Within r2SCAN, TaV₄Ru₅ (No. 123) is found to have an absorption cross section per particle volume (C_abs/V) for a small sphere immersed in water, 400 to 700 nm of 6.7 μm²/μm³ and an absorption cross section per particle volume (C_abs/V) for a small sphere immersed in water, 700 to 1350 nm of 3.3 μm²/μm³.

SrMn2Si2 (I4/mmm) was studied in r2SCAN, where its absorption cross section per particle volume (C_abs/V) for a small sphere immersed in water, 400 to 700 nm equals 14 μm²/μm³ and its absorption cross section per particle volume (C_abs/V) for a small sphere immersed in water, 700 to 1350 nm equals 3.4 μm²/μm³.